DFT results

Crystal; Symmetry; Case; Functional; Remark; Result
gas-phase silylation Ta((CH3)3CN)(N(CH3)2)3 + SiHCl3 → Ta((CH3)3CN)(N(CH3)2)2(SiCl3) + HN(CH3)2; -; -; ωB97X-D3(BJ); -; "transition-state entropy at 298 K and 1 bar (relative to the separated reactants, singlet path, step 1 of 2) -160.0 J/(mol K); zero-point contribution to the transition-state enthalpy (relative to the separated reactants, singlet path, step 1 of 2) -3.5 kJ/mol"
(Ca, Zr) co-doped layered hexagonal AlN with 16.7% Ca and 16.7% Zr on the cation sites, layers held flat; -; on a wurtzite-phase (0001) template at +2% epitaxial strain, single quasirandom Al32Ca8Zr8N48 supercell; r²SCAN+rVV10; -; "mean Bader charge of Al 2.50 e; mean Bader charge of Ca 1.39 e; mean Bader charge of Zr 2.29 e; mean Bader charge of N -2.28 e"
rhombohedral MoAl5; R-3c; O at an interstitial site next to an Al vacancy, vacant Al 18e position; PBEsol + defect scattering theory; not checked against measurements; residual resistivity in the dilute limit (averaged over directions) 31.7 μΩ cm per at.%
the aqueous half-reaction [Cu(C5H10NO2S)(H2O)3]⁺ + e⁻ ⇌ [Cu(C5H10NO2S)(H2O)2] + H2O; -; ligand, in any protonation state: L-methioninate; ωB97M-V/SMD//B3LYP-D4 with no outer waters and a literature proton hydration energy; "this method missed its lab check; the method's mean absolute error on like measurements is 0.49 V"; standard reduction potential vs SHE 0.30 V
amorphous In-Ga oxide (In:Ga = 1:5); -; "O atom (bonded to 1 In and 2 Ga; 3.53 Å from the defect) at an O vacancy (charge +2; the missing O was bonded to 1 In and 2 Ga; nearest metals Ga at 1.9 Å, In at 2.2 Å, Ga at 2.3 Å, Ga at 3.2 Å and Ga at 3.3 Å)"; LAK on r²SCAN geometries; "such values missed their lab check; a learned potential made the glass"; quadrupole coupling C_Q of ¹⁷O 5.36 MHz
CHNH2 adsorbate on Al/Cu-terminated η2-CuAl(001) slab (axes b < c < a); -; -; rev-vdW-DF2; -; "net Bader charge on the adsorbate -1.44 e; work function change on adsorption (one adsorbate per 1.23 nm²) -0.39 eV; highest harmonic wavenumber of the adsorbate 3331 cm-1"
tetragonal IrO2 (iridium oxide); P42/mnm; rutile-type lattice, shear plane (001), shear direction [010], with relaxation of all other stresses; r²SCAN; -; shear modulus (at small strain) 117 GPa
gas-phase reaction Sn(CH3)2F2 + HF → Sn(CH3)F3 + CH4; -; -; r²SCAN-D4//ωB97X-D3(BJ); the same calculation in ωB97M-V missed its lab check on activation energies; activation enthalpy at 298 K (from separated reactants, singlet path) 69.9 kJ/mol
orthorhombic TiSi2 (titanium disilicide); Cmcm; Au incorporated on the Ti sublattice; r²SCAN; -; "Bader charge of Au -1.12 e; magnetic moment of Au 0 μB; relaxation volume 12.0 Å³; shortest Au-Si distance 2.34 Å; shortest Au-Ti distance 2.95 Å"
a bilayer of α-In2Se3-type In2S3 (fourfold side up) on α-In2Se3-type In2S3 (fourfold side down) in AbBcA BaCcB stacking; -; under a vertical pressure of 1 GPa, sites lettered from the bottom, anions in capitals; optB86b-vdW; "not checked against measurements; a layer's own planes slip at some shifts, so it may keep its form only by symmetry"; calculated band gap 0.85 eV
interstitial H in amorphous Sn-Zn oxide (Sn:Zn = 1:1); -; 155-atom sample no. 1; HSE06 (relaxed in HSE06); "a learned potential made the glass; not checked against measurements; the RPA puts such levels lower in energy"; "transition level below conduction band (+1/-1, between each charge's most stable site, counting only the hydride at -1) -1.06 eV; transition level below conduction band (+1/-1, between each charge's most stable site) -0.44 eV"
amorphous In-Ga-Zn-O (In:Ga:Zn = 2:3:1); -; O atom (bonded to 1 In, 2 Ga and 1 Zn at 1.90 to 2.47 Å), pristine structure from quench run 8; HSE06 on r²SCAN geometries; "such values missed their lab check; a learned potential made the glass"; quadrupole coupling C_Q of ¹⁷O 6.28 MHz